First-principles data

Cd2HgS2Se [Imm2] by PET-MAD-S 1.6 (machine-learned potential) -> ΔE$_{f}$ -0.62 eV atom⁻¹
Ag2SbAlSe4 [Ama2] by MACE-MPA-0 (machine-learned potential) -> ΔE$_{f}$ -0.33 eV atom⁻¹